First-principles data

TaNbMnB<sub>4</sub> [Imm2, orthorhombic] / HSE / average DOS within approximately ±0.2 eV of the Fermi level 0.198 states/eV per atom / spin polarization around the Fermi energy -2.57 % / highest spin magnetic moment among all atomic sites 3.145 μB
ZrAgZn<sub>2</sub> [Fm-3m, cubic] / LDA (VWN) / average DOS within approximately ±0.2 eV of the Fermi level 0.469 states/eV per atom / mean carrier speed at the Fermi energy 4.921 10⁵ m/s
Co<sub>5</sub>BSi<sub>2</sub>(101) surface [I4/mcm, tetragonal], film 3.8 angstroms in thickness / GGA-PBEsol / average DOS within approximately ±0.2 eV of the Fermi level 1.045 states/eV per atom / spin polarization around the Fermi energy -47.80 % / highest spin magnetic moment among all atomic sites 1.280 μB
VMo2 [P21/m] / r²SCAN / average DOS within approximately ±0.2 eV of the Fermi level 0.596 states/eV per atom
Hf<sub>2</sub>NbAg(110) surface [P4/mmm, tetragonal], film 9.5 angstroms in thickness / HISS / average DOS within approximately ±0.2 eV of the Fermi level 0.782 states/eV per atom
WRu<sub>2</sub>Ga(110) surface [P4/mmm, tetragonal], film 4.2 angstroms in thickness / GGA-PBEsol / average DOS within approximately ±0.2 eV of the Fermi level 0.783 states/eV per atom
BaAg<sub>5</sub>Ga<sub>2</sub>(010) surface [Immm, orthorhombic], film 3.8 angstroms in thickness / GGA-PBEsol / average DOS within approximately ±0.2 eV of the Fermi level 0.417 states/eV per atom
Mo2P3As [Cm], (010) surface, 7.9 Å film / HSE / average DOS within approximately ±0.2 eV of the Fermi level 0.465 states/eV per atom
Nb<sub>5</sub>Sn(100) surface [Cmmm, orthorhombic], film 6.9 angstroms in thickness / r²SCAN+SOC / average DOS within approximately ±0.2 eV of the Fermi level 1.025 states/eV per atom
Co3PdNi2 [P-6m2], (11-20) surface, 6.3 Å film / vdW-DF2 / average DOS within approximately ±0.2 eV of the Fermi level 1.315 states/eV per atom / spin polarization around the Fermi energy -74.86 % / highest spin magnetic moment among all atomic sites 1.919 μB
YSc<sub>4</sub>Pd<sub>5</sub>(101) surface [P4/mmm, tetragonal], film 9.8 angstroms in thickness / r²SCAN / average DOS within approximately ±0.2 eV of the Fermi level 0.621 states/eV per atom
HfB2, (10-11) film, about 15 Å thick / HSE12s / average DOS within approximately ±0.2 eV of the Fermi level 0.146 states/eV per atom
La<sub>3</sub>Pt<sub>2</sub>Si<sub>4</sub>(110) surface [C2/m, monoclinic], film 7.8 angstroms in thickness / HSE / average DOS within approximately ±0.2 eV of the Fermi level 0.443 states/eV per atom
HfZr<sub>2</sub>MoC<sub>4</sub>(11-20) surface [R3m, rhombohedral], film 6.5 angstroms in thickness / GGA-PBEsol / average DOS within approximately ±0.2 eV of the Fermi level 0.388 states/eV per atom
Y<sub>3</sub>PtAl<sub>3</sub>Si<sub>2</sub>(10-10) surface [P-62m, hexagonal], film 11.8 angstroms in thickness / HSE12 (remark: doubtful) / average DOS within approximately ±0.2 eV of the Fermi level 0.187 states/eV per atom
Ag<sub>2</sub>Cu<sub>3</sub>(100) surface [P4/mmm, tetragonal], film 9.8 angstroms in thickness / GGA-PBEsol / average DOS within approximately ±0.2 eV of the Fermi level 0.308 states/eV per atom